Fe2AlGa3O8 [R-3m] / DFT (r2SCAN) (remark: not the ground state) / V/N: 10.3 A^3/atom
Cd3SSe2 [Cc] / MACE-MPA-0 (machine-learned potential) / V/N: 28.9 A^3/atom